First-principles data

Compound & Space group & Case & Method & Remark & Surface energy [J/m²] \\
\hline
MgPbO2 & P4/nmm & (100) surface, 4.0 Å film & LAK & doubtful: it includes the strain energy of another functional's geometry & 0.8 \\